Calculations on the gas-phase reaction Ti(N(CH3)2)4 + Si(OH)(NH2)3 → Ti(OSi(NH2)3)(N(CH3)2)3 + HN(CH3)2 (second reactant: a molecular model of a silanol on nitride; surface modeled: silicon nitride) with PBE0-D3(BJ)//ωB97X-D3(BJ) (remark: not checked against measurements) yield an activation enthalpy at 298 K (from separated reactants, singlet path) of -23.6 kJ/mol.

With ωB97M(2)//PBE0-D3(BJ), we obtain for the gas-phase reaction ZnMe(NEt2) → ZnHMe + EtN=CHMe (remark: not checked against measurements) an activation enthalpy at 298 K (one step) of 171.9 kJ/mol.

Calculations on the gas-phase reaction Si(CH3)3(OCH3) + HOSiH2OSiH2OH → Si(CH3)3(OSiH2OSiH2OH) + CH3OH (second reactant: a molecular model of a pair of neighbouring silanols; surface modeled: silica) with ωB97M-V//ωB97X-D3(BJ) (remark: not checked against measurements; a proton relay through the neighboring OH wasn't searched, and can be far lower) yield an activation enthalpy at 298 K (from separated reactants, singlet path) of 86.9 kJ/mol.

Calculations on the gas-phase reaction AlH2(iBu) → AlH3 + Me2C=CH2 with r2SCAN-D4//PBE0-D3(BJ) (remark: the same calculation in ωB97M-V missed its lab check; the saddle lies below the separated products) yield an activation enthalpy at 298 K (one step) of 71.9 kJ/mol.

Calculations on the gas-phase oxidative addition Ir(acac)(cod) + HCl → IrH(acac)(cod)Cl (acac: acetylacetonate, cod: 1,5-cyclooctadiene) with PBE0-D3(BJ)//ωB97X-D3(BJ) (remark: the same calculation in ωB97M-V missed its lab check on activation energies) yield an activation enthalpy at 298 K (from separated reactants, singlet path) of 21.9 kJ/mol.

With ωB97M-V//ωB97X-D3(BJ), we obtain for the gas-phase formation of SiH2ClCH3 and Al(CH3)2Cl from SiH2Cl2 and Al(CH3)3 via ligand exchange (remark: not checked against measurements) an activation enthalpy at 298 K (from separated reactants, singlet path) of 56.6 kJ/mol.

With CCSD(T)//ωB97X-D3(BJ), we obtain for the gas-phase oxygen transfer RhCl(CO)2 + N2O → RhOCl(CO)2 + N2 (remark: the same calculation in ωB97M-V missed its lab check on activation energies; its basis overbinds saddles with such heavy atoms, so the barrier is probably too low) an activation enthalpy at 298 K (from separated reactants, singlet path) of 88.6 kJ/mol.

With PBE0-D3(BJ), we obtain for the gas-phase reaction Ga(acac)3 + H2O → Ga(OH)(acac)2 + Hacac (acac: acetylacetonato) (remark: not checked against measurements; a lower saddle may have been missed; the barrier from the reactants' complex may be much higher) an activation enthalpy at 298 K (one step, from separated reactants) of 75.1 kJ/mol and an activation entropy at 298 K and 1 bar (one step, from separated reactants) of -150 J/(mol K).

With PBE0-D3(BJ)//ωB97X-D3(BJ), we obtain for the gas-phase reaction HfCpCl3 + Si(NH2)4 → Hf(NH2)CpCl2 + SiCl(NH2)3 (second reactant: a molecular model of an amino group; surface modeled: silicon nitride) (remark: not checked against measurements; the saddle lies below the separated products; another of the model's groups binds in the highest saddle, which may lie too low) an activation enthalpy at 298 K (from separated reactants, singlet path) of -24.9 kJ/mol.

Calculations on the gas-phase reaction Ge2H6 → GeH(GeH3) + H2 with ωB97M(2)//PBE0-D3(BJ) (remark: the same calculation in ωB97M-V missed its lab check) yield an activation enthalpy at 298 K (one step) of 197.6 kJ/mol.

Calculations on the gas-phase reaction Hf(N(CH3)2)3Cp + SiH3OH → Hf(N(CH3)2)3(OSiH3) + CpH (second reactant: a molecular model of a lone silanol, in its smallest model; surface modeled: silica) with r2SCAN-D4//ωB97X-D3(BJ) (remark: not checked against measurements) yield an activation enthalpy at 298 K (from separated reactants, singlet path) of 25.8 kJ/mol.

Calculations on the gas-phase reaction AlH2(CH3CH(CH3)O) → AlH2(CH3) + CH3CHO with r2SCAN+rVV10//PBE0-D3(BJ) (remark: the same calculation in ωB97M-V missed its lab check on main-group barriers; the saddle lies below the separated products) yield an activation enthalpy at 298 K (one step) of 135.5 kJ/mol.

With CCSD(T)//ωB97X-D3(BJ), we obtain for the gas-phase proton-transfer reaction Ga(CH3)3 + H2O2 → Ga(CH3)2(OOH) + CH4 (remark: the same calculation in ωB97M-V missed its lab check on activation energies; its basis overbinds saddles with such heavy atoms, so the barrier is probably too low) an activation enthalpy at 298 K (from separated reactants, singlet path) of 33.3 kJ/mol.

Calculations on the gas-phase oxygen transfer Ru(tmm)(CO)2 + N2O → RuO(tmm)(CO)2 + N2 (tmm: trimethylenemethane) with PW6B95-D3(BJ)//ωB97X-D3(BJ) (remark: the same calculation in ωB97M-V missed its lab check on activation energies) yield an activation enthalpy at 298 K (from separated reactants, triplet path) of 184.3 kJ/mol.

With PBE0-D3(BJ)//ωB97X-D3(BJ), we obtain for the gas-phase reaction Si(CH3)2(N(CH3)2)2 + SiH(OSiH3)3 → SiH(CH3)2(N(CH3)2) + Si(OSiH3)3(N(CH3)2) (second reactant: a molecular model of a hydride; surface modeled: silica) (remark: not checked against measurements) an activation enthalpy at 298 K (from separated reactants, singlet path) of 87.1 kJ/mol.

With ωB97M-V//ωB97X-D3(BJ), we obtain for the gas-phase formation of MoH(O)Cl3 and SiHCl3 from MoOCl4 and SiH2Cl2 via ligand exchange (remark: not checked against measurements) an activation enthalpy at 298 K (from separated reactants, singlet path) of 68.1 kJ/mol.